Task: estimate the r²SCAN result for PbCaHfZrO6 (F-43m).
Answer: ΔEf -3.1 eV per atom

Q: What does GGA-PBE give for InNbS4 (Cmmm)?
A: The distance from indium to the furthest atom in its first coordination sphere is 2.525 Å.

Task: estimate the GGA-PBE result for TiRuP (P-62m) (at a pressure of 2 GPa).
Answer: density of electronic states g(E) within roughly 0.2 eV on either side of the Fermi level 0.741 states/eV per atom

Task: estimate the HSE result for Sb2O5 (P2_1/c) (biaxially strained by +0.8% in the (100) plane).
Answer: calculated direct band gap 1.818 eV

Q: What does GGA-PBEsol give for HfGeO4 (P-4m2)?
A: The calculated VBM–CBM gap is 1.1 eV.

Q: What does RPBE give for AuCuSn2 (R3)?
A: The calculated VBM–CBM gap is 0.0 eV.

Q: What does r²SCAN give for Pb2HfTiO6 (I4mm) (biaxially strained by +2% in the (100) plane, cell otherwise fixed)?
A: The calculated VBM–CBM gap is 2.6 eV.

Task: estimate the GGA-PBE result for Zr3Si3N8 (P-6).
Answer: me* 0.49 m_0

Task: estimate the GGA-PBEsol result for MoPt (P-6m2) (-1% biaxial strain in the (0001) plane).
Answer: out-of-plane strain normal to (0001) 0.723 %

Q: What does PET-OMAD-S (machine-learned potential) give for CsSnClIBr (P4/mmm)?
A: The average volume per atom is 39 Å^3/atom.

Q: What does MACE-MPA-0 (machine-learned potential) give for YScLa2O6 (P-3m1) (remark: without LO-TO splitting)?
A: The highest optical phonon frequency at Γ is 539 1/cm.

Task: estimate the WC result for β-LiAl (Fd-3m) (+1% axial strain in the [001] direction).
Answer: density of electronic states g(E) within roughly 0.2 eV on either side of the Fermi level 0.171 states/eV per atom and average band velocity magnitude at EF 5.671 10⁵ m/s